Simulation summary

* Cr<sub>5</sub>CuSe<sub>8</sub> (space group I-4m2, tetragonal): r2SCAN lattice constant a 7.417 Å, lattice constant c 10.49 Å